We ran r2SCAN on NiCuSn2 in Pmma and found that its L* is 82, its CIELAB a* is 2, its CIE 1976 b* coordinate is 1 and its C* is 3. When orthorhombic IrInSn2 in Cmcm, No. 63 is calculated with r2SCAN, the L* is 80, the CIELAB a* is 1, the CIE 1976 b* coordinate is 2 and the C* is 2. We ran r2SCAN on LaAg5Ga2 in Immm and found that its L* is 85, its CIELAB a* is 0.00, its CIE 1976 b* coordinate is 8 and its C* is 8. When Y2PdZn3Al4 in P-4m2 is calculated with r2SCAN, the L* is 78, the CIELAB a* is 0.00, the CIE 1976 b* coordinate is 0.00 and the C* is 0.00. When orthorhombic TmPdGa2 in Cmcm, No. 63 is calculated with r2SCAN, the L* is 78, the CIELAB a* is -1, the CIE 1976 b* coordinate is 4 and the C* is 4. When tetragonal Li4CoH6 in P4/mnc, No. 128 is calculated with r2SCAN, the L* is 35, the CIELAB a* is 44, the CIE 1976 b* coordinate is 7 and the C* is 44. We ran r2SCAN on hexagonal Pd3Au3Al2 in P-62m, No. 189 and found that its L* is 75, its CIELAB a* is 8, its CIE 1976 b* coordinate is 4 and its C* is 9. We ran r2SCAN on hexagonal Zr6AlP2 in P-62m, No. 189 and found that its L* is 80, its CIELAB a* is 3, its CIE 1976 b* coordinate is 13 and its C* is 13.